Calculations on SnSe3 (P21/m) with r2SCAN+rVV10 yield a shear modulus of 12 GPa and a Young's modulus of 31 GPa.
With r2SCAN, we obtain for CdNi2TeO6 (R3, rhombohedral) a bulk modulus of 165 GPa.
With r2SCAN, we obtain for Sc4As2O (I4/mmm) a density of 4.64 g/cm³, an energy above competing phases of 134 meV/atom, a cohesive energy of 5.26 eV/atom and a states at Fermi level of 0.55 per eV per atom.
Calculations on NiV2S4 (P-3m1, trigonal) with r2SCAN+U+rVV10 yield a largest atomic moment of 1.50 μB, a magnetisation of 0.00 T, a size of the spin polarisation at Fermi level of 0.00 % and a lead of parallel spins over the best other order of -82 meV per magnetic atom.
Calculations on a neutral indium vacancy (VIn) in AgMg2InTe4 (I-42m, tetragonal) with r2SCAN yield a change of the net moment by a vacancy of 1 μB.
Calculations on the (110) face of Ba3CaPb2O8 (Pm, monoclinic) with r2SCAN yield a surface energy of 0.62 J/m².
Calculations on a hydrogen interstitial defect (H_i) in Ba5Bi5O13 (C2, monoclinic) with the study of a defect in HSE06 (in r2SCAN's lattice) yield a formation energy of interstitial H⁺ at the valence-band top, from H2 gas, by HSE06 of -0.89 eV.
Calculations on Mo3Co3N (Fd-3m) with r2SCANh yield a formation energy of -0.09 eV per atom.